Crystal & Space group & Functional & Result \\
\hline
Hf2Zn3 & Cmcm & DFT (r2SCAN) & average volume of hafnium atoms by Bader partitioning 16.6 Å³; average volume of zinc atoms by Bader partitioning 17.6 Å³ \\
AgGaAl4 & P2/c & DFT (r2SCAN) & average volume of silver atoms by Bader partitioning 21.8 Å³; average volume of gallium atoms by Bader partitioning 20.1 Å³; average volume of aluminum atoms by Bader partitioning 14.5 Å³ \\
FrRh(SO4)2 & P-1 & DFT (r2SCAN) & average volume of francium atoms by Bader partitioning 41.4 Å³; average volume of rhodium atoms by Bader partitioning 12.0 Å³; average volume of sulfur atoms by Bader partitioning 3.5 Å³; average volume of oxygen atoms by Bader partitioning 14.9 Å³ \\
FeAlF6 & R-3 & r²SCAN+U & average volume of iron atoms by Bader partitioning 7.1 Å³; average volume of aluminum atoms by Bader partitioning 3.0 Å³; average volume of fluorine atoms by Bader partitioning 13.8 Å³ \\
La3Ni4P4 & Immm & DFT (r2SCAN) & average volume of lanthanum atoms by Bader partitioning 20.1 Å³; average volume of nickel atoms by Bader partitioning 13.6 Å³; average volume of phosphorus atoms by Bader partitioning 18.9 Å³ \\
Cs2Hg2F7 & P-1 & DFT (r2SCAN) & average volume of cesium atoms by Bader partitioning 36.3 Å³; average volume of mercury atoms by Bader partitioning 17.8 Å³; average volume of fluorine atoms by Bader partitioning 16.7 Å³ \\
AgNb14O36 & Immm & DFT (r2SCAN) & average volume of silver atoms by Bader partitioning 21.6 Å³; average volume of niobium atoms by Bader partitioning 9.4 Å³; average volume of oxygen atoms by Bader partitioning 15.2 Å³ \\
Rb3NaPb2F9 & P-3m1 & DFT (r2SCAN) & average volume of rubidium atoms by Bader partitioning 27.9 Å³; average volume of sodium atoms by Bader partitioning 7.8 Å³; average volume of lead atoms by Bader partitioning 18.4 Å³; average volume of fluorine atoms by Bader partitioning 17.7 Å³ \\
RuIrGaSi & F-43m & DFT (r2SCAN) & average volume of ruthenium atoms by Bader partitioning 15.1 Å³; average volume of iridium atoms by Bader partitioning 17.9 Å³; average volume of gallium atoms by Bader partitioning 9.6 Å³; average volume of silicon atoms by Bader partitioning 9.8 Å³ \\
K3GdGe3O8(OH)2 & Pnma & DFT (r2SCAN) & average volume of potassium atoms by Bader partitioning 20.8 Å³; average volume of gadolinium atoms by Bader partitioning 14.8 Å³; average volume of germanium atoms by Bader partitioning 8.1 Å³; average volume of oxygen atoms by Bader partitioning 18.0 Å³; average volume of hydrogen atoms by Bader partitioning 1.5 Å³ \\
Sr6ScGa(BO3)6 & R-3 & DFT (r2SCAN) & average volume of strontium atoms by Bader partitioning 16.1 Å³; average volume of scandium atoms by Bader partitioning 8.4 Å³; average volume of gallium atoms by Bader partitioning 6.8 Å³; average volume of boron atoms by Bader partitioning 1.5 Å³; average volume of oxygen atoms by Bader partitioning 14.4 Å³ \\
La2BiSb4 & P-4m2 & r²SCAN+rVV10 & average volume of lanthanum atoms by Bader partitioning 23.9 Å³; average volume of bismuth atoms by Bader partitioning 37.4 Å³; average volume of antimony atoms by Bader partitioning 35.4 Å³ \\
BaAu2S2 & I41/amd & r²SCAN+rVV10 & average volume of barium atoms by Bader partitioning 26.4 Å³; average volume of gold atoms by Bader partitioning 27.3 Å³; average volume of sulfur atoms by Bader partitioning 25.2 Å³ \\
LiCdInCl6 & P-31c & DFT (r2SCAN) & average volume of lithium atoms by Bader partitioning 3.6 Å³; average volume of cadmium atoms by Bader partitioning 16.3 Å³; average volume of indium atoms by Bader partitioning 13.6 Å³; average volume of chlorine atoms by Bader partitioning 28.8 Å³ \\
Hf2GaGe & P21/m & DFT (r2SCAN) & average volume of hafnium atoms by Bader partitioning 15.6 Å³; average volume of gallium atoms by Bader partitioning 19.9 Å³; average volume of germanium atoms by Bader partitioning 21.8 Å³ \\
C22H22Ag2N8O6S2 & P-1 & r²SCAN+rVV10 & average volume of silver atoms by Bader partitioning 25.3 Å³; average volume of carbon atoms by Bader partitioning 10.5 Å³; average volume of oxygen atoms by Bader partitioning 16.1 Å³; average volume of nitrogen atoms by Bader partitioning 13.7 Å³; average volume of hydrogen atoms by Bader partitioning 5.2 Å³; average volume of sulfur atoms by Bader partitioning 5.0 Å³ \\